Hf₂LaO₇Y in #74, +0.5% (100) biaxial strain by GGA-PBEsol -> hole conductivity effective mass (directional harmonic mean) 0.729 m₀, ΔE vs. the undeformed cell 0.635 meV atom⁻¹, mean biaxial stress (tension positive) 1.730 GPa
Ge₂In₂O₅ in #164 by rVV10 (remark: doubtful) -> hole conductivity effective mass (directional harmonic mean) 1.183 m₀